Q: What does optB88-vdW//rev-vdW-DF2 give for the reaction Si2Cl6* → 2 SiCl3* on Si-terminated C49-TiSi2(021) (axes a < c < b) (remark: not checked against measurements)?
A: The ΔE of reaction with adsorbates at infinite separation is -1.15 eV.

Q: What does rev-vdW-DF2//r²SCAN+rVV10 give for the reaction Ru(tmm)(CO)3 → C7H5O3Ru* + H* (by C-H scission; Ru(tmm)(CO)3 = tricarbonyl(trimethylenemethane)ruthenium) on clean ruthenium (0001) surface (A = 1.01 nm² per cell) (remark: not checked against measurements)?
A: The reaction energy from the separated reactants to the adsorbed products is -3.60 eV.

Q: What does optB88-vdW//rev-vdW-DF2 give for the formation of Al(N(CH<sub>3</sub>)<sub>2</sub>)3F* and TiF<sub>3</sub>* from Al(N(CH<sub>3</sub>)<sub>2</sub>)3* and TiF<sub>4</sub>* on the Al termination of Al<sub>3</sub>Ti(110) (remark: this method puts whole depositions too far uphill)?
A: The ΔE of reaction with adsorbates at infinite separation is 0.75 eV.

Task: estimate the rev-vdW-DF2 result for CH<sub>3</sub>C(CH<sub>2</sub>)(CH<sub>3</sub>)NH<sub>2</sub>* dissociation to CH<sub>3</sub>C(CH)(CH<sub>3</sub>)NH<sub>2</sub>* + H* at the (110) surface of molybdenum (remark: not checked against measurements).
Answer: ΔE of reaction with adsorbates at infinite separation -0.63 eV